Computed values

Q: What does r2SCAN give for NiAs-type SnCu (P63/mmc) (+3% shear strain between [0001] and [11-20]) (remark: without LO-TO splitting)?
A: The highest optical phonon frequency at Γ is 230 cm^-1.

Task: estimate the r2SCAN result for WNi4 (R-3m) (on the lattice of WPd4) (remark: without LO-TO splitting).
Answer: highest optical phonon frequency at Γ 130 cm^-1